Calculated properties

GaN, Fe at the Ga position next to P at the N position, charge +1, spin 2, about C3v symmetry, nucleus: Ga with 4 N at 1.92 to 1.98 Å, 2.91 Å from the atom with the most spin, mean of 3 alike by r²SCAN on HSE06 geometries (remark: may be spin-contaminated) → e²qQ/h for ⁶⁹Ga 15.4 MHz, ∫(ρ↑ − ρ↓) dV over the atom's Voronoi cell 0.004 electrons